r2SCAN meta-GGA gives orthorhombic EuMgH4 in Cmc21, #36 a rms displacement at 298 K (H, a) of 0.161 Å, a rms displacement at 298 K (H, b) of 0.190 Å and a rms displacement at 298 K (H, c) of 0.168 Å.
r²SCAN+rVV10 predicts that rhombohedral KErTe2 in R-3m, #166 (T = 300 K) has a frequency below which heat is carried in 100 nm grains (50%) of 57 cm-1 and a frequency below which heat is carried in 100 nm grains (90%) of 115 cm-1.
r²SCAN+U+rVV10 predicts that tetragonal VMoO5 in P4/n, #85 (T = 600 K) has a lattice thermal conductivity of 3.0 W/(m K), an isotopically pure lattice thermal conductivity of 3.1 W/(m K), a lattice thermal conductivity in 100 nm grains of 2.6 W/(m K), a lattice thermal diffusivity of 1.0 mm²/s, an isochoric heat capacity of 2.94 MJ/(m³ K) and a heat capacity weighted anharmonic linewidth percent of frequency of 4.0.
HSE06+SOC predicts that electrons in BaMgS2 in Pmmn has a highest power factor over relaxation time (with a coefficient of at least 100 microvolt per K, 600 K) of 8.9 ×10¹⁰ W/(m K² s) and a highest power factor over relaxation time (with a coefficient of at least 100 microvolt per K, 900 K) of 17 ×10¹⁰ W/(m K² s).
r2SCAN meta-GGA predicts that tetragonal YAgTe2O8 in I-4, #82 (T = 300 K) has a frequency below which heat is carried (50%) of 50 cm-1 and a frequency below which heat is carried (90%) of 206 cm-1.
r2SCAN meta-GGA gives rhombohedral RbScO2 in R-3m, #166 an electron Frohlich coupling of 2.44, an electron polaron binding of 168 meV, an electron polaron mass of 1.1 m_e and a mean longitudinal polar phonon of 67 meV.
r2SCAN meta-GGA predicts that L10 MnGa has a mean phonon frequency (Mn) of 179 cm-1 and a mean phonon frequency (Ga) of 158 cm-1.
HSE06+SOC predicts that CB electrons in orthorhombic ordered Sn0.5Ge0.5O2 in Cmmm, #65 has a Seebeck coefficient at 900 K (doping 1e+18 per cm³) of -453 μV/K, a Seebeck coefficient at 900 K (doping 1e+19 per cm³) of -260 μV/K and a Seebeck coefficient at 900 K (doping 1e+20 per cm³) of -98 μV/K.